First-principles data

Q: What does SevenNet-l3i5 (machine-learned potential) give for orthorhombic Ni3Ti3Ge2Si in Imm2, No. 44?
A: The arithmetic mean of the Voigt and Reuss shear moduli is 52.38 GPa, the isotropic Young's modulus in the Voigt–Reuss–Hill (VRH) scheme is 142.9 GPa, the Hill-averaged Poisson ratio is 0.364, the longitudinal sound velocity vl (polycrystalline) is 6.282 km/s, the aggregate shear-wave velocity VS is 2.904 km/s and the θD from the mean sound velocity is 398.1 K.